Simulation summary

Crystal & Symmetry & Method & Result \\
\hline
Ca$_{2}$N$_{3}$Ta & Cc, monoclinic & PBE & mass per unit volume 6.02 g/cm³; ΔE vs. competing phases 17 meV/atom; E$_{coh}$ 5.88 eV per atom \\
Fe$_{2}$S$_{2}$Tl & I4/mmm, tetragonal & PBEsol & mass per unit volume 7.53 g/cm³; N(E$_{F}$) 0.27 per eV per atom \\
Pb$_{7}$S$_{10}$Tl$_{2}$ & P-3m1, trigonal & r2SCAN & mass per unit volume 6.97 g/cm³; E$_{coh}$ 3.34 eV per atom; N(E$_{F}$) 0.072 per eV per atom \\
Ge$_{2}$U & P2$_{1}$/m, monoclinic & r2SCAN & mass per unit volume 9.77 g/cm³; ΔE vs. competing phases 40 meV/atom; E$_{coh}$ 4.77 eV per atom; N(E$_{F}$) 0.55 per eV per atom \\